Calculated properties

| Crystal | System | Method | Remark | Result |
|---|---|---|---|---|
| breaking of the germanium-germanium bond in Ge(OH)2F-GeH3 (a molecular model of germanium) by the HF2⁻ ion in water | 3 extra explicit H2O, [etchant] = 1 M, associative pathway | ωB97M-V/SMD//B3LYP-D4 | this method missed its lab check; the vibrations don't confirm a saddle | first transition-state free energy referenced to the reactants at infinite separation (germanium–fluorine bond formation, 25 °C) 25.0 kJ/mol |
| HF-induced Ge–N bond rupture in the oxidized germanium nitride surface model GeF3-NH2 under aqueous conditions | 3 extra explicit H2O, [etchant] = 1 M, associative pathway | r2SCAN-D4/SMD//B3LYP-D4 | this method missed its lab check; no saddle was found, so a constrained structure stands in for it | G_rel of the 1st TS (Ge–F formation with 2-fold H transfer, 25 °C, separated reactants as reference) 29.1 kJ/mol |
| aqueous NH2O⁻ cleavage of edge-site SiH-H (Si-H bond) on a 10-atom Si cage with H capping as on a (100) face, a cluster model of silicon | 3 extra explicit H2O, [etchant] = 1 M, associative pathway | LC-ωPBE-D3(BJ)/SMD//B3LYP-D4 | this method missed its lab check; in ωB97M-V/SMD it lies below a neighboring minimum, so is no barrier from that side | first transition-state free energy referenced to the reactants at infinite separation (silicon–oxygen bond formation, 25 °C) 29.5 kJ/mol |
| aqueous oxidation of the Si-P bond of SiH2(OH)-PH2 (a cluster model of phosphorus-doped silicon) by peracetic acid with HF | 3 more explicit waters, c(etchant) = 1 mol/L, etchant preassembled, oxidation in multiple steps | ωB97M-V/SMD//B3LYP-D4 | this method missed its lab check; in ωB97M-V/SMD it lies below a neighboring minimum, so is no barrier from that side | activation free energy ΔG‡ from the isolated reactants to TS1 at 25 °C (H transfer with formation of the Si-O bond) 57.1 kJ/mol |
| NH3 attack on a TaO(OH)2-OTaO(OH)2 cluster representing Ta2O5 with Ta–O bond rupture in aqueous medium | 3 additional explicit water molecules, 1 M etchant, pathway in which the metal first binds the incoming group | r2SCAN-D4/SMD//B3LYP-D4 | this method missed its lab check; includes the metal's uptake of water; the metal may hold too few waters; forms with a further bridge, which can be much lower, were left out | activation free energy ΔG‡ from the isolated reactants to TS1 at 25 °C (H transfer with formation of the Ta-N bond) -37.0 kJ/mol; G(intermediate) − G(separated reactants) at 25 °C (bond intact, new non-aqua ligand on the metal) -73.2 kJ/mol; Gibbs free energy of TS2 (Ta–O bond cleavage) relative to the separated reactants at 25 °C -34.9 kJ/mol |
| the aqueous cleavage of the Si-Ge bond of Si(OH)-Ge at a corner of a ten-atom cage cut from silicon and capped with H, as on a (111) face, with Si elsewhere (a cluster model of SiGe) by water | 3 further explicit waters, in pure water, direct path with no adduct | ωB97M-V/SMD//B3LYP-D4 | this method missed its lab check; in ωB97M-V/SMD it lies below a neighboring minimum, so is no barrier from that side | first-step Gibbs energy barrier relative to the infinitely separated reactants (Si–O bond making, Si–Ge bond breaking and H transfer, 25 °C) 63.7 kJ/mol |
| hydrolytic cleavage of the Si-O linkage of Si(CH2OH)(OH)2-OSiH3 by water, assisted by H3PO4(aq) (cluster model, low-k film or silane monolayer) | 3 extra explicit H2O, [etchant] = 1 M, associative pathway | PBE0-D3(BJ)/SMD//B3LYP-D4 | this method missed its lab check; in ωB97M-V/SMD it lies below a neighboring minimum, so is no barrier from that side; a structure keeps a stray imaginary mode | activation free energy ΔG‡ from the isolated reactants to TS1 at 25 °C (H transfer with formation of the Si-O bond) 59.5 kJ/mol |
| aqueous-phase oxidation of SiHF2-SiH3 (a model cluster for silicon) by ClO⁻ at the Si-Si bond | stepwise oxidative pathway, 1 M etchant, 3 added explicit waters | DLPNO-CCSD(T)/CBS//B3LYP-D4 plus ωB97M-V/SMD solvation | this method missed its lab check; the vibrations don't confirm a saddle | first transition-state free energy referenced to the reactants at infinite separation (silicon–oxygen bond formation, 25 °C) 37.1 kJ/mol |
| wet-etch acid hydrolysis of the Si-C bond of SiF3-CH2F by H3O⁺ in water (cluster model of a low-κ film as made or after plasma) | 3 extra explicit H2O, [etchant] = 1 M, associative pathway | r2SCAN-D4/SMD//B3LYP-D4 | this method missed its lab check; in ωB97M-V/SMD it lies below a neighboring minimum, so is no barrier from that side; probably too high, as the hydronium must stay beside the bond | activation free energy ΔG‡ from the isolated reactants to TS1 at 25 °C (H transfer with formation of the Si-O bond) 32.3 kJ/mol |
| H3PO4 attack on a Si(OH)F2-OSiH3 cluster representing SiO2 with Si–O bond rupture in aqueous medium | 1 extra explicit H2O, etchant concentration 1 mol/L, stepwise via adduct | DLPNO-CCSD(T)/CBS//B3LYP-D4 plus ωB97M-V/SMD solvation | this method missed its lab check; in ωB97M-V/SMD it lies below a neighboring minimum, so is no barrier from that side | first transition-state free energy referenced to the reactants at infinite separation (silicon–oxygen bond formation, 25 °C) 34.2 kJ/mol; ΔG of TS2 vs. separated reactants (H transfer, 25 °C) 60.8 kJ/mol |
| Hf–O bond cleavage of the Hf(OH)3–OAl(OH)2(H2O) cluster (a doped/mixed HfO2 model) by H2O2 in water, O–O bond retained | 3 additional explicit water molecules, 1 M etchant, pathway in which the metal first binds the incoming group | ωB97M-V/C-PCM//B3LYP-D4 | this method missed its lab check; includes the metal's uptake of water; the metal may hold too few waters; forms with a further bridge, which can be much lower, were left out | first transition-state free energy referenced to the reactants at infinite separation (hafnium–oxygen bond formation, 25 °C) -74.6 kJ/mol; TS3 Gibbs energy vs. free reactants (3 H transfers, 25 °C) -72.7 kJ/mol |
| the aqueous oxidation of the Ga-As bond of Ga(OH)2(H2O)-AsH2 (a cluster model of GaAs) by H2O2 | 1 further explicit water, etchant at 1 mol/L, multistep oxidation | ωB97M-V/C-PCM//B3LYP-D4 | this method missed its lab check; includes the metal's uptake of water; the metal may hold too few waters | Gibbs energy of the first transition state relative to the separated reactants (Ga-O forms and Ga-O breaks, 25 °C) 30.0 kJ/mol; Gibbs energy change at 25 °C from the separated reactants to the first intermediate (bond uncleaved, metal bearing a new group other than water) 16.3 kJ/mol; Gibbs free energy of TS2 (3 H transfers) relative to the separated reactants at 25 °C 94.3 kJ/mol; ΔG(IM2) relative to isolated reactants (bond unbroken, new metal-bound group other than H₂O, T = 25 °C) 51.3 kJ/mol |